Simulation summary

r2SCAN meta-GGA predicts that Pd48SbP15 (Cm) (no spin) has a ρ of 9.96 g/cm³, an E_coh per atom of 4.40 eV atom⁻¹ and a N(E_F) of 0.32 per eV per atom.

Measurements on Al3 Zr2 (Fdd2) find a density of 4.7 g/cm³ (X-ray density). r2SCAN meta-GGA gives Al3 Zr2 (Fdd2) a ρ of 4.70 g/cm³, a ΔE vs. competing phases of 8 meV per atom, an E_coh per atom of 5.00 eV atom⁻¹ and a N(E_F) of 0.49 per eV per atom.

r2SCAN+rVV10 predicts that Ba1 In4 (I4/mmm) has a ρ of 6.68 g/cm³, a ΔE vs. competing phases of -52 meV per atom, an E_coh per atom of 3.08 eV atom⁻¹ and a N(E_F) of 0.19 per eV per atom.

r2SCAN meta-GGA predicts that Ba1 Cu1 S3 Sc1 (Cmcm) has a ρ of 4.43 g/cm³, a ΔE vs. competing phases of -67 meV per atom and an E_coh per atom of 5.03 eV atom⁻¹.

r2SCAN meta-GGA gives layered hexagonal MgMoN₂ a ρ of 6.38 g/cm³, a ΔE vs. competing phases of -217 meV per atom and an E_coh per atom of 5.30 eV atom⁻¹.

r2SCAN meta-GGA predicts that Au1 Rb3 Si4 (Pmmn) has a ρ of 3.67 g/cm³, a ΔE vs. competing phases of -38 meV per atom and an E_coh per atom of 3.25 eV atom⁻¹.

r2SCAN+rVV10 gives As1 In1 Te3 (R3m) a ρ of 5.82 g/cm³, a ΔE vs. competing phases of 61 meV per atom and an E_coh per atom of 2.78 eV atom⁻¹.

r2SCAN meta-GGA predicts that Ru1 Si1 Ta1 (Ima2) has a ρ of 11.82 g/cm³, a ΔE vs. competing phases of 28 meV per atom, an E_coh per atom of 6.99 eV atom⁻¹ and a N(E_F) of 0.58 per eV per atom.

r2SCAN meta-GGA predicts that In3 Ir2 Ti3 (P-62m) has a ρ of 10.25 g/cm³, a ΔE vs. competing phases of -27 meV per atom, an E_coh per atom of 5.05 eV atom⁻¹ and a N(E_F) of 0.28 per eV per atom.

r2SCAN meta-GGA predicts that B1 Pd6 (C2/c) has a ρ of 10.99 g/cm³, a ΔE vs. competing phases of -5 meV per atom, an E_coh per atom of 4.60 eV atom⁻¹ and a N(E_F) of 0.55 per eV per atom.

r2SCAN+rVV10 gives Pb31OsSe32 (Fmm2) a ρ of 8.29 g/cm³, a ΔE vs. competing phases of 54 meV per atom, an E_coh per atom of 3.59 eV atom⁻¹ and a N(E_F) of 0.02 per eV per atom.

r2SCAN meta-GGA predicts that Al1 S1 (R3m) has a ρ of 2.16 g/cm³, a ΔE vs. competing phases of 18 meV per atom and an E_coh per atom of 4.29 eV atom⁻¹.

r2SCAN+rVV10 predicts that S3 V1 (P-1) (nonmagnetic calculation) has a ρ of 3.51 g/cm³ and an E_coh per atom of 4.28 eV atom⁻¹.

r2SCAN+rVV10 predicts that SrEu2Zn (P4/mmm) has a ρ of 5.25 g/cm³, a ΔE vs. competing phases of 30 meV per atom, an E_coh per atom of 2.23 eV atom⁻¹ and a N(E_F) of 0.76 per eV per atom.

r2SCAN+rVV10 predicts that 2H-LiNbS₂ has a ρ of 4.34 g/cm³, a ΔE vs. competing phases of -66 meV per atom and an E_coh per atom of 5.16 eV atom⁻¹.

r2SCAN meta-GGA gives Fe1 Ge15 Se8 Te8 (P1) a ρ of 5.64 g/cm³, a ΔE vs. competing phases of 84 meV per atom and an E_coh per atom of 3.24 eV atom⁻¹.